Calculated properties

At the DFT-PBEsol level, NaInB2C2 in P-3m1 shows a volume of 10.8 Å3/atom. At the PET-OMAD-S (machine-learned potential) level, the lanthanum rhenium silicide LaRe₃Si₂ in P6/mmm, no. 191 (biaxial ε∥ = +3%, (0001) plane) shows a volume of 17.5 Å3/atom.